Computed values

HgCd2O3 (C2/m) by r²SCAN → modulus of rigidity 20 GPa, E 55 GPa
GeI2 on ZrS2 by r2SCAN+rVV10 with HSE06 band edges (remark: this method failed a lab check: barrier for holes) → E_v(ZrS2) - E_v(GeI2) -0.709 eV
Pm-3m NdHg(110) on P-1 In4Sn3O12(100) by r2SCAN+rVV10 (remark: this method failed a lab check: work of separation) → separation work 2.85 J/m²
Pnnm PtO2(010)/F-43m GaP(110) interface by r2SCAN+rVV10 → separation work 2.03 J/m², shortest interfacial contact distance 1.64 angstrom, interface dipole barrier 2.27 eV
calcite-type ZnCO3 by r2SCAN+rVV10, for its lowest face → E_surf 0.67 J/m², surface IP 7.00 eV
P-3m1 SnSe2(0001)/Fm-3m BaTe(100) interface by r2SCAN+rVV10 → separation work 0.342 J/m², shortest interfacial contact distance 3.44 angstrom, interface dipole barrier 0.902 eV
Fm-3m Ir(111) on Fm-3m Rb2SnCl6(111) by r2SCAN+rVV10 → shortest interfacial contact distance 2.41 angstrom, interface dipole barrier 0.786 eV
Al3Ga/Al2O3 by r2SCAN with HSE06 band edges (remark: a learned potential made the glass; doubtful) → barrier height Φ_Bp 4.59 eV
R3m BaTiO3(11-20)/Fd-3m Ge(110) interface, fit 2 by r2SCAN+rVV10 → separation work 1.11 J/m², shortest interfacial contact distance 1.86 angstrom, interface dipole barrier -1.18 eV
P4/mmm K2PtCl4(001)/Fm-3m KI(100) interface by r2SCAN+rVV10 → separation work 0.174 J/m², shortest interfacial contact distance 3.24 angstrom, interface dipole barrier -2.39 eV
Fm-3m Ag(100)/R-3m Ba2NF(10-14) interface by r2SCAN+rVV10 with HSE06 band edges (remark: this method failed a lab check: a barrier's change between two metals on one substrate) → barrier height Φ_Bn 0.876 eV, barrier height Φ_Bp 0.962 eV
interface of BaTi0.5Ge0.5O3 with KNbO3 (substrate: BaTi0.5Ge0.5O3(001)) by a dielectric-dependent hybrid + spin-orbit coupling (remark: this method failed a lab check: barrier for electrons) → E_c(KNbO3) - E_c(BaTi0.5Ge0.5O3) -1.46 eV
SrGa2O4 (P21/c) by HSE06 → theoretical minimum direct band gap 4.93 eV, theoretical band gap with SOC 4.93 eV [expt.: SrGa2O4 (phase not stated): optical gap 4.7 eV (optical absorption)]
film of C2/c VS4(010) on Fm-3m MgO(100) by r2SCAN+rVV10 with HSE06 band edges → E_v(VS4) - E_v(MgO) 1.24 eV, E_c(VS4) - E_c(MgO) -3.90 eV
L10 TiGa by r²SCAN → mass per unit volume 6.33 g/cm^3, decomposition energy (negative if stable) -18 meV atom⁻¹, cohesive energy (E_coh) 4.29 eV/atom, DOS at E_F 0.61 per eV per atom
film of P4/nmm Ba2OTe(001) on P2_12_12_1 BaSiO3(001) by r2SCAN+rVV10 with HSE06 band edges → E_v(Ba2OTe) - E_v(BaSiO3) 2.65 eV, E_c(Ba2OTe) - E_c(BaSiO3) -1.39 eV
Fd-3m Ge(111) on C2/c PrNbO4(110), fit 2 by r2SCAN+rVV10 with HSE06 band edges (remark: 4f levels left out) → E_v(Ge) - E_v(PrNbO4) 3.27 eV, E_c(Ge) - E_c(PrNbO4) -1.30 eV
P-3m1 Er2O2Se(0001) on P63/mmc WSe2(0001) by r2SCAN+rVV10 with HSE06 band edges (remark: 4f levels left out) → E_v(Er2O2Se) - E_v(WSe2) 0.419 eV, E_c(Er2O2Se) - E_c(WSe2) 1.98 eV
BaTi0.5Ge0.5O3/KNbO3 on SrTiO3(001) by a dielectric-dependent hybrid + spin-orbit coupling (remark: this method failed a lab check: barrier for electrons) → E_c(KNbO3) - E_c(BaTi0.5Ge0.5O3) -1.50 eV
P-6m2 MoP(0001) on R-3m NaErS2(10-14) by r2SCAN+rVV10 with HSE06 band edges (remark: this method failed a lab check: a barrier's change between two metals on one substrate; 4f levels left out) → barrier height Φ_Bn 0.314 eV, barrier height Φ_Bp 2.82 eV
P6/mmm TiB2(0001) on F-43m AlAs(111)A by r2SCAN+rVV10 (remark: this method failed a lab check: work of separation) → separation work 3.10 J/m²
C2/m Ta2Te3(20-1) on P4/mmm K2PdCl4(100) by r2SCAN+rVV10 → shortest interfacial contact distance 3.47 angstrom, interface dipole barrier 0.769 eV
P63/m Ti3Se4(11-20) on P42/mnm TaO2(110) by r2SCAN+rVV10 → separation work 0.704 J/m², shortest interfacial contact distance 1.95 angstrom, Φ(Ti3Se4) − Φ(TaO2) 0.335 eV
Ru(0001) bonded to La-terminated La2SiO5(010) by r2SCAN+rVV10 (remark: this method failed a lab check: a work of adhesion's change between two substrates) → ideal work of separation (W_sep) 1.21 J/m², work of adhesion W_ad (at most 2γ_metal) 1.21 J/m², Young contact angle θ_Y 129 degrees